First-principles data

With PET-MAD-S 1.6 (machine-learned potential), we obtain for orthorhombic TeSe₂ (Cmmm) (remark: doubtful: it includes the strain energy of another functional's geometry) a ΔE (vs. C2 phase) of 59.20 meV atom⁻¹.